Calculated properties

CaAgAs2 (P4/nmm)
functional: DFT (r2SCAN)
remark: doubtful: it relaxed to a cell whose proportions differ from the given one's by over 8%
lowest zone-center optical phonon frequency (negative if imaginary): -254.8 1/cm

Pb2STe (P4/mmm)
functional: RPA@r2SCAN
heat of formation: -0.5 eV/atom

LaGaN2 (P3_121)
functional: DFT-PBEsol
m_e*: 0.92 mₑ

Mn3FeCo4 (Pmmm)
functional: DFT-PBEsol
net magnetic moment μ: 2.1 μ_B/atom

full-Heusler FeCo2Ge, -3% biaxial strain parallel to (110)
functional: DFT (LDA)
⟨v_F⟩: 1.988 10⁵ m/s
spin polarization near the Fermi level: -67.23 %
largest single-site spin moment (m_max): 2.577 Bohr magnetons

BaMoAsO6 (P-31c)
functional: DFT (r2SCAN)
largest single-site spin moment (m_max): 0.802 Bohr magnetons
ΔE relative to the P312 configuration: -0.626 meV per atom

Nb6AlSb (Pm-3)
functional: PET-OMAD-S (machine-learned potential)
heat of formation: -0.3 eV/atom

MgTcF6 (R-3), 10 GPa
functional: DFT-PBEsol
remark: doubtful: the average over energy may be far from the value at the Fermi level itself, and can even change the other way
density of states N(E) averaged over approximately E_F ± 0.2 eV: 1.867 states/eV per atom

A15 Nb3Pt, -3% biaxial strain parallel to (110)
functional: PBEsol+SOC
density of states N(E) averaged over approximately E_F ± 0.2 eV: 1.174 states/eV per atom

Nb3GeO6 (P6_322), +1.6% (0001) biaxial strain, out-of-plane dimension fixed
functional: MS2
density of states N(E) averaged over approximately E_F ± 0.4 eV: 0.426 states/eV per atom

Ti3Fe2Ag (P4/mmm)
functional: OFR2
heat of formation: -0.2 eV/atom

Hf2ZrPd4Ge2Si2 (Immm)
functional: hybrid DFT (HSE06)
calculated bandgap: 0.0 eV

GaAl3SbAs3 (P3m1)
functional: M06
calculated bandgap: 1.3 eV

Ba2CuO3 (Immm)
functional: DFT (r2SCAN)
mean atomic volume: 17 Å^3/atom

Li2MgCdSb2 (P-4m2), using the Li2MgCdBi2 cell parameters
functional: DFT (r2SCAN)
B_0: 30 GPa

ZrRh8 (I4/mmm)
functional: PET-OMat-S (machine-learned potential)
mean atomic volume: 15 Å^3/atom

CsRbMgI4 (Cmmm)
functional: PET-MAD-S 1.6 (machine-learned potential)
heat of formation: -1.7 eV/atom

LiGaSnSe4 (Aem2)
functional: hybrid DFT (HSE06)
mean atomic volume: 27 Å^3/atom

moganite (SiO2), uniaxially strained by +3% along [100]
functional: MGGAC
remark: doubtful
hole effective mass (harmonic mean over directions): 3.901 mₑ

Mg3Hg4Se7 (R3m)
functional: r2SCAN+SOC
remark: doubtful: it includes the strain energy of another functional's geometry
heat of formation: -0.8 eV/atom

FePtNi3 (Imm2)
functional: DFT (r2SCAN)
density of states N(E) averaged over approximately E_F ± 0.2 eV: 0.836 states/eV per atom
spin polarization near the Fermi level: -63.22 %
largest single-site spin moment (m_max): 3.163 Bohr magnetons

SnTiSSe3 (Pm)
functional: rev-vdW-DF2
heat of formation: -0.7 eV/atom

In5GaP3Sb3 (Pmm2), using the In5GaAs3Sb3 cell parameters
functional: DFT (r2SCAN)
mean distance to the closest neighbouring atom: 2.677 Å
mean bond length between the P site and its 4 nearest neighbours: 2.627 Å

Hf2GaC (R3m)
functional: DFT (r2SCAN)
B_0: 146 GPa